a-HfO2 with an OH site density of 6.7 sites/nm², reaction HfCl4 → HfCl3* + Cl* at a full inhibitor layer of benzoic acid (bound by PhCOOH + OH* → C7H5O2* + H2O; 5.0 per nm²), 1.19 nm² supercell, gas pressure 10 Pa by transition-state theory on r²SCAN+rVV10 (remark: not checked against measurements; a higher saddle may lie on the way; one patch of a glass that a learned potential made; the product can fall back, so it assumes a further step that takes 1 s; with estimated vibrations) => log10(net TOF / s⁻¹) at 150 °C, without competing reactions -36.8, log10(net TOF / s⁻¹) at 250 °C, without competing reactions -32.3, log10(net TOF / s⁻¹) at 350 °C, without competing reactions -29.3
clean Ru(0001) surface, reaction Hf(MeCp)2Me2 → Hf(MeCp)Me2* + MeCp* (Hf(MeCp)2Me2 = dimethylbis(methylcyclopentadienyl)hafnium) at a full inhibitor layer of aniline (bound by aniline → C6H6N* + ½ H2; 1.9 per nm²), less one molecule per cell,, 1.57 nm² supercell, gas pressure 10 Pa by transition-state theory on optB88-vdW//r²SCAN+rVV10 (remark: not checked against measurements; from a constrained structure, not a true saddle; other bonds change too; the product can fall back, so it assumes a further step that takes 1 s; with estimated vibrations) => log10(net TOF / s⁻¹) at 150 °C, without competing reactions 2.6, log10(net TOF / s⁻¹) at 250 °C, without competing reactions 2.1, log10(net TOF / s⁻¹) at 350 °C, without competing reactions -0.2
bare TiSi2 (C54) (001), reaction C4H9S* → C4H8 + SH* at a full inhibitor layer of butanethiol (bound by BuSH → C4H9S* + H*; 5.1 per nm²), simulation cell cross-section 1.57 nm² by transition-state theory on optB88-vdW//r²SCAN+rVV10 (remark: r2SCAN+rVV10 missed its lab check on layers' densities and losses; the loss may only thin the layer; the slab has a lower form; with estimated vibrations) => log10(net TOF / s⁻¹) at 150 °C, without competing reactions -4.5, log10(net TOF / s⁻¹) at 250 °C, without competing reactions -1.1, log10(net TOF / s⁻¹) at 350 °C, without competing reactions 1.3, log10(net TOF / s⁻¹) at 450 °C, without competing reactions 3.0
clean W(110) surface, reaction WF6 → WF5* + F*, 1.13 nm² supercell, gas pressure 10 Pa by transition-state theory on r²SCAN+rVV10 (remark: this method missed its lab check on sticking probabilities; a lower, reacted state exists) => log10(net TOF / s⁻¹) at 150 °C, without competing reactions 4.2, log10(net TOF / s⁻¹) at 250 °C, without competing reactions 4.1, log10(net TOF / s⁻¹) at 350 °C, without competing reactions 4.1, log10(net TOF / s⁻¹) at 450 °C, without competing reactions 4.1
hydroxylated m-ZrO2(-111) surface (4.5 bridging OH/nm²), reaction MoO2(acac)2 → MoO2(acac)* + acac* (MoO2(acac)2 = bis(acetylacetonato)dioxomolybdenum), 1.33 nm² supercell, gas pressure 10 Pa by transition-state theory on HSE06-D3(BJ)//r²SCAN+rVV10 (remark: r2SCAN+rVV10 missed its lab check on sticking probabilities; a lower path may exist; includes a rearrangement of the surface; other bonds change too; the saddle may be that of another motion; with estimated vibrations) => log10(net TOF / s⁻¹) at 150 °C, without competing reactions 3.9, log10(net TOF / s⁻¹) at 250 °C, without competing reactions 4.1, log10(net TOF / s⁻¹) at 350 °C, without competing reactions 4.1, log10(net TOF / s⁻¹) at 450 °C, without competing reactions 4.0
clean Cu(111) surface, reaction [C8H20NSi]* + Ru(EtCp)2 → EtCp* + [C8H20NSi]Ru(EtCp)* (Ru(EtCp)2 = bis(ethylcyclopentadienyl)ruthenium) at a full inhibitor layer of butyl(dimethylamino)dimethylsilane (bound by SiMe2(nBu)(NMe2) → SiC8H20N* + ½ H2; 1.3 per nm²), less one molecule per cell,, 1.48 nm² supercell, gas pressure 10 Pa by transition-state theory on optB88-vdW//r²SCAN+rVV10 (remark: not checked against measurements; from a constrained structure, not a true saddle; the final products' energy is unknown; with estimated vibrations) => log10(net TOF / s⁻¹) at 150 °C, without competing reactions -39.7, log10(net TOF / s⁻¹) at 250 °C, without competing reactions -32.2, log10(net TOF / s⁻¹) at 350 °C, without competing reactions -27.1
clean TiN(100), reaction Ru(tmm)(CO)3 → Ru(tmm)(CO)2* + CO* (Ru(tmm)(CO)3 = tricarbonyl(trimethylenemethane)ruthenium) at a full inhibitor layer of pinacolborane (bound by HBpin → HBpin*; 2.2 per nm²), 1.78 nm² supercell, gas pressure 10 Pa by transition-state theory on r²SCAN+rVV10 (remark: not checked against measurements; from a constrained structure, not a true saddle; the product can fall back, so it assumes a further step that takes 1 s; with estimated vibrations) => log10(net TOF / s⁻¹) at 150 °C, without competing reactions -20.4, log10(net TOF / s⁻¹) at 250 °C, without competing reactions -19.1, log10(net TOF / s⁻¹) at 350 °C, without competing reactions -18.2
amorphous WO3 with 4.1 OH per nm² (a model of tungsten's native oxide), reaction O-H* + HfCl4 → O-HfCl3* + HCl at a full inhibitor layer of trimethoxy(propyl)silane (bound by Si(nPr)(OMe)3 + H* → SiC5H13O2* + CH4O; 2.0 per nm²), less one molecule per cell,, 1.46 nm² cell, gas at 10 Pa by transition-state theory on rev-vdW-DF2//r²SCAN+rVV10 (remark: not checked against measurements; an unconfirmed saddle; one patch of a glass that a learned potential made; other bonds change too; with estimated vibrations) => log10(net TOF / s⁻¹) at 150 °C, without competing reactions -2.2, log10(net TOF / s⁻¹) at 250 °C, without competing reactions -0.4, log10(net TOF / s⁻¹) at 350 °C, without competing reactions -0.4